First-principles data

crystal	space group	method	lowest q = 0 optical phonon frequency ν_opt (minus sign if imaginary) [1/cm]
Ge6Si5C	#156	PET-MAD-S 1.6 (machine-learned potential)	49.40